DFT results

Crystal & Symmetry & Functional & Calculated Eg^dir [eV] \\
\hline
rhombohedral AlO₃Sc & R3m & PBEsol & 3.211 \\